DFT results

HSE06 run on ZnGa2GeN4 (Pmn21, #31), temperature: 300 finished: lattice thermal conductivity along the most conductive direction at 300 K from the Boltzmann transport equation with HSE06 = 95.58 W/m-K, mean lattice contribution to the thermal conductivity at 300 K with all elements monoisotopic (Boltzmann equation, HSE06) = 101.28 W/m-K, 4ph share of the total scattering rate of heat-carrying phonons at 300 K (HSE06 phonon BTE) = 3.4 %, phonon mean free path at 50% cumulative lattice thermal conductivity at 300 K (BTE, HSE06) = 597.9 nm, lattice thermal conductivity along the a axis at 300 K from the Boltzmann transport equation with HSE06 = 90.18 W/m-K, lattice thermal conductivity κb at 300 K from HSE06 BTE calculations = 92.45 W/m-K